Calculated properties

Formula & System & Theory & Result \\
\hline
wurtzite GaN co-doped with Mg (16.7% of cation sites) and Ti (16.7% of cation sites) & (0001) film at -2% biaxial strain, one quasi-random Ga32Mg8Ti8N48 cell & r²SCAN+rVV10 & average QTAIM atomic charge of Ga 1.66 e; average QTAIM atomic charge of Mg 1.69 e; average QTAIM atomic charge of Ti 2.03 e; average QTAIM atomic charge of N -1.73 e \\
zinc-blende GaN doped with 18.8% Zn on the cation sublattice and compensated by 6.25% vacancies on the N sublattice & stress-free, one quasi-random Ga39Zn9N45 cell & r²SCAN+rVV10 & average QTAIM atomic charge of Ga 1.63 e; average QTAIM atomic charge of Zn 1.04 e; average QTAIM atomic charge of N -1.62 e \\
wz-GaN with a cation-site Sc concentration of 33.3% & (0001) film at +3% biaxial strain, one quasi-random Ga32Sc16N48 cell & r²SCAN+rVV10 & average QTAIM atomic charge of Ga 1.63 e; average QTAIM atomic charge of Sc 1.91 e; average QTAIM atomic charge of N -1.73 e \\
(Zn, O)-codoped rock-salt GaN with 8.33% of the cations replaced by Zn and 8.33% of the anions by O & stress-free, one quasi-random Ga44Zn4N44O4 cell & r²SCAN+rVV10 & average QTAIM atomic charge of Ga 1.77 e; average QTAIM atomic charge of Zn 1.22 e; average QTAIM atomic charge of N -1.75 e; average QTAIM atomic charge of O -1.40 e \\
wz-GaN with a cation-site B concentration of 16.7% & (0001) film at +1% biaxial strain, one quasi-random Ga40B8N48 cell & r²SCAN+rVV10 & average QTAIM atomic charge of Ga 1.66 e; average QTAIM atomic charge of B 2.19 e; average QTAIM atomic charge of N -1.75 e \\